Computed values

Sn3IrGe (C2/m)
functional: DFT-r2SCAN
principal component of the electric field gradient at the iridium site: -7.27 ×10²¹ V/m²
ηQ(Ir): 0.29
abs(CQ) for Ir: 143 MHz
highest ν_NQR(Ir): 72.7 MHz